## diamond cubic Si [Fd-3m], Co on Si's site, charge 0, spin 1/2, about C3v symmetry
HSE06 results
remark: not fully relaxed; may be spin-contaminated
total cobalt spin population: 1.81 electrons
total silicon spin population: -0.81 electrons

## monoclinic hafnia [P2₁/c, no. 14], Co at an interstitial site, q = +3, S = 1, ~Ci
r²SCAN on HSE06 geometries results
total cobalt spin population: 1.76 electrons
total hafnium spin population: 0.00 electrons
total oxygen spin population: 0.24 electrons